First-principles data

We ran RPBE//rev-vdW-DF2 on the reaction Al(CH3CH(CH2)CH3)3Cl* + ZrCl3* → Al(CH3CH(CH2)CH3)2Cl* + Zr(CH3CH(CH2)CH3)Cl3* on Al-terminated D023-ZrAl3(110) and found that its ΔE‡ from the separately adsorbed reactants is 0.72 eV.

We ran rev-vdW-DF2 on the reaction SiCH3* + H* → CH4* + Si* on Si/Ti-terminated Ti5Si3(0001) (remark: this method missed its lab check; the program warned about an electronic state; a stray imaginary mode, so a lower structure may lie near; a lower path, on which other bonds change too, may exist; a much lower path may exist) and found that its ΔE‡ from the separately adsorbed reactants is 3.90 eV.

When the reaction Ir(CH2CHCHCH2)(Cp)* + O* → Ir(CH2CHCCH2)(Cp)* + OH* on Ir(111) precovered with 7.4 O per nm² (1.61 nm² cell) is calculated with rev-vdW-DF2 (remark: this method missed its lab check on clean surfaces' barriers; the barrier may be too high, as the path starts above the reactants' lowest state; a lower path, on which other bonds change too, may exist), the ΔE‡ from the separately adsorbed reactants is 1.57 eV.

When the reaction MoCp(CO)2(NO)* + O* → Mo(CO)2(NO)* + cyclo[CH(O)CHCHCHCH]* on Mo(110) precovered with 11.4 O per nm² (1.75 nm² cell) is calculated with r²SCAN+rVV10//rev-vdW-DF2 (remark: the same calculation in rev-vdW-DF2 missed its lab check on clean surfaces' barriers; the layer rearranges into a higher form than its reference, and a lower one may exist; the layer rearranges into a lower form than its reference; the layer has a lower arrangement that the search missed; the path's real top is probably higher; only an estimate, as no saddle converged), the ΔE‡ from the separately adsorbed reactants is 4.45 eV.

When the reaction Al(CH3CH(CH2)CH3)3* + Ni(tmeda)Cl2* → Al(CH3CH(CH2)CH3)3Cl* + Ni(tmeda)Cl* on Al-terminated Ni2Al3(10-11) (tmeda: tetramethylethylenediamine) is calculated with rev-vdW-DF2 (remark: this method missed its lab check; the barrier may be far too high, as the path may not begin at the reactant's lowest pose; only an estimate, as no saddle converged), the ΔE‡ from the separately adsorbed reactants is 0.47 eV.

We ran r²SCAN+rVV10//rev-vdW-DF2 on the reaction Ru(chd)(CO)3* + O* → Ru(CO)3* + cyclo[CH(O)CH2CH2CHCHCH]* on Ru(10-15) precovered with 5.9 O per nm² (1.69 nm² cell, chd: 1,3-cyclohexadiene) (remark: the same calculation in rev-vdW-DF2 missed its lab check on clean surfaces' barriers; a ligand is bound by another atom than usual; the layer rearranges into a higher form than its reference, and a lower one may exist; an adsorbed state may be short-lived; the barrier may be far too high, as the path may not begin at the reactant's lowest pose; the search may have missed a lower arrangement of the layer; only an estimate, as no saddle converged) and found that its ΔE‡ from the separately adsorbed reactants is 1.92 eV.